DFT results

With PBE0-D3(BJ)/SMD//B3LYP-D4 with 12 explicit outer waters, we obtain for the aqueous equilibrium [TaF2(OH)3(H2O)] ⇌ [TaOF2(OH)2(H2O)]⁻ + H⁺ (remark: the same calculation in ωB97M-V/SMD missed its lab check; the method's mean absolute error on like measurements is 2.2 log units) an acid ionization constant (pK_a) at 25 °C of 1.8.